Simulation summary

r2SCAN predicts that Pt solute atom at the [001] symmetric tilt Σ5 (210) grain boundary in face-centred cubic Cu (one impurity atom per 0.86 nm²) (remark: not checked against measurements) has a surface binding energy of the solute relative to a substitutional site in bulk Cu, negative for binding, for the site inherited from the cleaved boundary of 0.30 eV. HSE06 predicts that a complex of an In substitutional on Ga and a Mn substitutional on Ga (In_Ga–Mn_Ga) in α-GaN (charge 0, spin 2, about Cs symmetry, nucleus: Ga with 4 N at 1.94 Å, 3.26 Å from the atom with the most spin, mean of 2 alike) (remark: the isotropic part lacks core polarization) has a ⁶⁹Ga principal hyperfine coupling constant (smallest in magnitude) of 9.16 MHz, an intermediate-magnitude principal value of the ⁶⁹Ga hyperfine tensor of 9.96 MHz and a largest-magnitude principal value of the ⁶⁹Ga hyperfine tensor of 11.7 MHz. r2SCAN+rVV10//rev-vdW-DF2 gives CCCC(a) → CCC(a) + C(a), RuAl(110), Al/Ru termination (remark: the same calculation in rev-vdW-DF2 missed its lab check; the slab's lower magnetic state isn't used) an activation energy from the adsorbed reactant of 1.29 eV. binary-encounter-Bethe (BEB) theory on G0W0 levels//ωB97X-D3(BJ) gives gaseous As(OMe) (name: methoxoarsenic) (remark: not checked against measurements) an electron kinetic energy at the ionisation cross-section peak (E_peak) of 70 eV. r2SCAN+rVV10 predicts that the reaction O-H* + O-SiH3* → (O)2SiH2* + H2 (later ligand exchange; following O-H* + SiH3(NiPr2) → O-SiH3* + HNiPr2; the grafted Si is bonded to two O of the surface) on hydroxylated m-HfO2(-111) surface with 2.3 nm⁻² terminal and 2.3 nm⁻² bridging OH (computational cell spanning 1.31 nm^2) (remark: not checked against measurements; includes a rearrangement after desorption) has a desorption energy E_des of the gaseous product of -0.12 eV. harmonic transition-state theory on r2SCAN+rVV10//rev-vdW-DF2 predicts that the conversion of adsorbed Mo(NH)I3 to adsorbed Mo(HI)NI2 on Mo/N-terminated β-Mo2N(001) (remark: the same calculation in rev-vdW-DF2 missed its lab check on barriers; only an estimate, as no saddle converged) has a base-10 logarithm of the reverse reaction rate constant in s⁻¹ at 300 °C of 8.5. r2SCAN gives a complex of an O substitutional on As and a Zn substitutional on Ga (O_As–Zn_Ga) in cubic GaAs (charge 0, C3v symmetry, atom: the defect's O, with 3 Ga as neighbours) a largest wavenumber from the one-atom partial Hessian (rest of the lattice frozen) of 381 cm⁻¹, a ν̃_E (intermediate-stiffness axis, all other atoms fixed) of 380 cm⁻¹ and an Einstein wavenumber along the softest principal axis (all other atoms fixed) of 254 cm⁻¹. r2SCAN+rVV10 predicts that the reaction Si-CH3 + H2S → Si-SH + CH4 of one molecule with one Si-CH3 bond in organosilicate glass (SiCOH) with one methyl group to three Si (modelled as Si30C10O55H30) (at one 1.84 Å bond picked as typical, with the attacked Si bonded to 3 O and 1 C, and the leaving C to 3 H and 1 Si at angles of 107°, 113° and 114° to the bond, at the transition state) (remark: the glass is a bond-switching model) has a Bader charge on the attacked Si atom of 3.14 e, a Bader charge on the leaving C atom of -0.60 e, a QTAIM charge of the molecule's S atom of -0.52 e and a net atomic charge of the transferred H from Bader analysis of 0.19 e. RPBE predicts that the Br interstitial (Br_i) in Ni (space group No. 225) (ferromagnetic state, another low-lying configuration, 7-fold Ni-coordinated Br, offset by 1.52 Å from the nearest ideal Ni position) has a d_min(Br-Ni) of 2.13 Å. harmonic transition-state theory on r2SCAN+rVV10//rev-vdW-DF2 predicts that the reaction CH2CCH2* + O* → CH2CCH* + OH* on Pt(111) (remark: the same calculation in rev-vdW-DF2 missed its lab check on barriers) has a base-10 logarithm of the per-site forward rate constant in s⁻¹ at 200 °C and unit coverages of -0.9, a base-10 logarithm of the per-site forward rate constant in s⁻¹ at 300 °C and unit coverages of 1.5, a base-10 logarithm of the per-site forward rate constant in s⁻¹ at 400 °C and unit coverages of 3.2 and a log10 of the site-normalized backward rate constant in s⁻¹ at unit coverages, 300 °C of 1.9. TASK predicts that substitutional N at the C site near the interface between SiO2 and the polar faces of 4H-SiC (interface 1: SiO2 on Si-face 4H-SiC(0001), depth in SiC: 1.5 Å, nearest neighbors of site: 4 Si) (remark: one site in one model; one charge is only metastable; the same calculation in HSE06 missed its lab check) has a 0/-1 trap level above the valence band edge of 4H-SiC of 3.39 eV. r2SCAN predicts that a Zn atom (with a share of the trapped electrons; neighbours O at 2.00, 2.02 and 2.07 Å; nearest metal In at 2.60 Å; 4.19 Å from the defect) at interstitial H (charge -1; as a hydroxyl; nearest metals Zn at 2.4 Å, In at 2.6 Å, Ga at 2.6 Å, In at 2.7 Å and In at 2.9 Å) in amorphous In-Ga-Zn oxide (In:Ga:Zn = 3:1:1) (remark: a learned potential made the glass; metals trap two of the electrons, and in HSE06 such forms are almost never as stable as charge +1; includes a lasting rearrangement of the glass) has a Δn_s in the atomic sphere relative to the same atom without the defect of 0.06.